Computed values

Task: estimate the PW91 result for γ-titanium monoaluminide (space group P4/mmm) (1 + 1 superlattice).
Answer: atomic volume 16.2 Å3/atom

Q: What does PBE+D3(BJ) give for a free-standing 2D crystal of ZrAsBr (two layers, parallel, As over As)?
A: The bilayer E_bind per unit area is 0.365 J/m².

Task: estimate the DFT-LDA result for HfZr₃C₂N₂ (space group Cmmm) (1 + 1 superlattice) (remark: doubtful: it includes the strain energy of another functional's geometry).
Answer: ΔEf -1.60 eV atom⁻¹

Q: What does PET-OMat-S (machine-learned potential) give for TiTaC (space group Cmmm)?
A: The maximum zone-centre vibrational frequency of the computational cell is 726.9 cm-1.

Q: What does Stillinger-Weber (force field) give for Cd₂Hg₂S₃Se (space group Amm2) (1 + 1 superlattice)?
A: The bulk modulus is 61 GPa.

Q: What does PBE+D3(BJ) give for a free-standing 2D crystal of InGaS₂ (two layers, turned 180°, S over S) (remark: doubtful)?
A: The ionization energy is 6.43 eV.

Q: What does DFT (PBEsol) give for InGaAl₂O₆ (space group Cm) (1 + 1 superlattice)?
A: The mass density is 5.140 g/cc, the mean nearest-neighbor separation is 1.848 Å, the length of lattice vector a is 12.30 Å, the unit-cell edge length b is 3.065 Å, the c-axis lattice parameter is 5.892 Å and the conventional unit cell angle β is 103.3 deg.

Task: estimate the DFT (PBEsol) result for CsSnI₂Br (space group Pmmm).
Answer: mass density 4.590 g/cc, mean nearest-neighbor separation 3.232 Å, length of lattice vector a 4.501 Å, unit-cell edge length b 5.729 Å, c-axis lattice parameter 8.213 Å and Sn–neighbour distance averaged over the 6 closest atoms 3.067 Å